Calculated properties

calcium iron silicide CaFe$_{2}$Si$_{2}$ [I4/mmm] / HSEsol / density of states N(E) averaged over approximately E$_{F}$ ± 0.4 eV: 0.434 states/eV per atom / spin polarisation of the electronic states near the Fermi level: -8.74 % / largest local spin magnetic moment μ$_{spin}$: 2.750 Bohr magnetons
MgCrIn$_{5}$ intermetallic [P4/mmm], Cu$_{Cr}$ center, 1 in every 4 substituted / MS0 / density of states N(E) averaged over approximately E$_{F}$ ± 0.4 eV: 0.395 states/eV per atom / spin polarisation of the electronic states near the Fermi level: -1.13 % / net spin magnetic moment per cell: 3.562 Bohr magnetons / largest local spin magnetic moment μ$_{spin}$: 3.607 Bohr magnetons
ordered Al$_{0.75}$In$_{0.25}$N [Pm$\bar{3}$m] / HSE / θ$_{D}$ from the mean sound velocity: 885.4 K
Ba$_{2}$Pd$_{4}$AuSn$_{3}$ intermetallic [P$\bar{4}$m2] / r²SCAN / density of states N(E) averaged over approximately E$_{F}$ ± 0.4 eV: 0.510 states/eV per atom
TiMo$_{2}$ intermetallic [I4/mmm], (110)-oriented surface, t$_{film}$ = 4.4 Å / MVS / density of states N(E) averaged over approximately E$_{F}$ ± 0.2 eV: 1.412 states/eV per atom
Mg2Sc2Zr [I4/mmm], (101) surface, 9.5 Å film / v2-sregTM / WF: 3.47 eV
La$_{4}$Pd$_{4}$ZnSn$_{3}$ intermetallic [Pm] / HSE / computed bandgap: 0.00 eV
manganese dioxide [Pnnm], O$_{i}$ (q = 0) center, O-rich case, periodic cell with 24 atoms / GGA-PBEsol / formation energy E$_{f}$: 3.12 eV
Ag$_{2}$AuSiSe$_{4}$ [I$\bar{4}$2m], Sb$_{Si}$ center, 1 in every 4 substituted / r²SCAN / density of states N(E) averaged over approximately E$_{F}$ ± 0.4 eV: 0.451 states/eV per atom
HfPd$_{6}$Zn$_{5}$ intermetallic [Cmmm], (010)-oriented surface, t$_{film}$ = 12.0 Å / PET-OMat-S (machine-learned potential) / surface energy per unit area: 1.13 J/m²
strontium magnesium palladium silicide SrMgPdSi$_{2}$ [I$\bar{4}$m2] / GGA-PBEsol / volume per atom: 19.3 Å³/atom
Bi2Te3-type indium(III) telluride, Ta$_{In}$ center, 25% Ta doping / r2SCAN+rVV10 / density of states N(E) averaged over approximately E$_{F}$ ± 0.4 eV: 0.477 states/eV per atom
La$_{2}$IrAg intermetallic [R$\bar{3}$m] / r2SCAN+SOC / volume per atom: 29.0 Å³/atom
Sc$_{4}$Rh$_{2}$AuCu intermetallic [R$\bar{3}$m] / HISS / density of states N(E) averaged over approximately E$_{F}$ ± 0.2 eV: 0.405 states/eV per atom
thortveitite (scandium disilicate), Mn$_{Sc}$ center, 1 in every 6 substituted / HSE / a-axis length: 6.513 Å / lattice constant b: 8.455 Å / c: 4.691 Å / average distance from the dopant site to its 6 nearest neighbors: 2.064 Å / lattice volume change on a per-atom basis: -1.140 %
zinc antimonide ZnSb$_{2}$ [P4$_{3}$2$_{1}$2], (001)-oriented surface, t$_{film}$ = 10.5 Å / PET-OMat-S+D3(BJ) (machine-learned potential) / surface energy per unit area: 0.42 J/m²